First-principles data

PW91 predicts that rutile-type calcium chloride has a theoretical energy band gap of 5.3 eV. In the lab, CaCl2 (Pnnm) shows a band gap of 10.5 eV (single crystal, XPS and quantum yield).
LAK predicts that NbHfO4 (space group R-3m) has a density of electronic states g(E) within roughly 0.2 eV on either side of the Fermi level of 0.986 states/eV per atom.